AlCuPd₂ (No. 65)
functional: r2SCAN+SOC
density of states N(E) averaged over approximately EF ± 0.2 eV: 0.272 states/eV per atom
average vF: 8.012 10⁵ m/s

Mn₂MgO₃ (No. 71)
functional: LDA
remark: not the ground state
density of states N(E) averaged over approximately EF ± 0.4 eV: 0.214 states/eV per atom
DOS spin polarization near EF: 34.47 %
maximum site-projected spin moment: 4.710 μ_B

Bi₂SnMg (No. 122)
functional: PBEsol
formation energy per atom: 0.03 eV per atom

TaMoNb4W6 (I4/mmm)
functional: TPSS
density of states N(E) averaged over approximately EF ± 0.4 eV: 0.584 states/eV per atom

In₂Hf₂N (No. 166)
functional: rev-vdW-DF2
formation energy per atom: -0.94 eV per atom

TiZrGe (No. 129)
functional: PBEsol
remark: without LO-TO splitting
maximum zone-center phonon frequency (no LO-TO splitting): 326 cm⁻¹

CrCa₂SbO₆ (No. 12)
functional: PBEsol
compression modulus: 171 GPa

Sc4Al3GaO12 (P-1)
functional: TM
computed Eg (direct): 4.886 eV

In₃NPSb (No. 8)
functional: HSE06
mean atomic volume: 24.7 Å^3/atom

NaOsF6 (R-3)
functional: SevenNet-0 (machine-learned potential)
remark: doubtful: the cell is unstable against strain in DFT
single-crystal elastic constant C11: 23.81 GPa
single-crystal elastic constant C12: 37.47 GPa
single-crystal elastic constant C13: 18.98 GPa
single-crystal elastic constant C33: 27.93 GPa
single-crystal elastic constant C44: 6.03 GPa

Al₂MgSe₄ (No. 121)
functional: PET-MAD-S 1.6 (machine-learned potential)
remark: without LO-TO splitting
maximum zone-center phonon frequency (no LO-TO splitting): 419 cm⁻¹

Sc₂YS₃ (No. 164)
functional: r2SCAN
mean atomic volume: 18.8 Å^3/atom